First-principles data

We ran r2SCAN meta-GGA on PrGeSi (#74) and found that its shear modulus is 21 GPa and its Young's modulus is 58 GPa.
When CuNbHf (#129) is calculated with r2SCAN meta-GGA, the shear modulus is 57 GPa and the Young's modulus is 152 GPa.
We ran r2SCAN meta-GGA on chalcopyrite CdSiAs2 (I-42d) and found that its shear modulus is 35 GPa and its Young's modulus is 89 GPa.
We ran r²SCAN+rVV10 on rock-salt SrPo and found that its shear modulus is 21 GPa and its Young's modulus is 51 GPa.
We ran r2SCAN meta-GGA on Cd3B2O6 (#2) and found that its shear modulus is 31 GPa and its Young's modulus is 86 GPa.
We ran r²SCAN+rVV10 on Sc2GeS (#166) and found that its shear modulus is 52 GPa and its Young's modulus is 130 GPa.
We ran r²SCAN+rVV10 on Cd(OH)Cl (P63mc) and found that its shear modulus is 19 GPa and its Young's modulus is 50 GPa.
We ran r2SCAN meta-GGA on InZnPd (#63) and found that its shear modulus is 39 GPa and its Young's modulus is 105 GPa.
We ran r2SCAN meta-GGA on NiTa2As (#11) and found that its shear modulus is 101 GPa and its Young's modulus is 263 GPa.
When PtSnS (P213) is calculated with r2SCAN meta-GGA, the shear modulus is 66 GPa and the Young's modulus is 169 GPa.
We ran r²SCAN+rVV10 on Mg23Ba6 (#225) and found that its shear modulus is 18 GPa and its Young's modulus is 43 GPa.
When delta-Y2S3 (#11) is calculated with r2SCAN meta-GGA, the shear modulus is 34 GPa and the Young's modulus is 87 GPa.
We ran r2SCAN meta-GGA on D022 Al3Hf and found that its shear modulus is 94 GPa and its Young's modulus is 221 GPa.
We ran r²SCAN+rVV10 on OsAl3 (P42/mnm) and found that its shear modulus is 82 GPa and its Young's modulus is 205 GPa.
When Ir2SrSi2 (#139) is calculated with r2SCAN meta-GGA, the shear modulus is 92 GPa and the Young's modulus is 218 GPa.
We ran r2SCAN meta-GGA on Co12Ca2P7 (#174) and found that its shear modulus is 110 GPa and its Young's modulus is 275 GPa.
We ran r2SCAN meta-GGA on SrAs2P (#12) and found that its shear modulus is 22 GPa and its Young's modulus is 58 GPa.
When AlGaCu2S4 (#82) is calculated with r2SCAN meta-GGA, the shear modulus is 39 GPa and the Young's modulus is 101 GPa.
When V4SrBaN8 (#162) is calculated with r2SCAN meta-GGA, the shear modulus is 47 GPa and the Young's modulus is 122 GPa.
When Be4RuMn (#216) is calculated with r2SCAN meta-GGA, the shear modulus is 151 GPa and the Young's modulus is 352 GPa.
When Sn2La2O7 (#11) is calculated with r²SCAN+rVV10, the shear modulus is 19 GPa and the Young's modulus is 52 GPa.
When Ba3Sb2S7 (#15) is calculated with r²SCAN+rVV10, the shear modulus is 18 GPa and the Young's modulus is 45 GPa.
We ran r2SCAN meta-GGA on chalcocyanite (CuSO4) and found that its shear modulus is 36 GPa and its Young's modulus is 93 GPa.
We ran DFT-LDA on zinc-blende GaSb (F-43m) and found that its shear modulus is 33 GPa and its Young's modulus is 83 GPa. Experiment gives GaSb (F-43m) a shear modulus of 34 GPa (polycrystal, 298 K) and a Young's modulus of 76 GPa (sphalerite).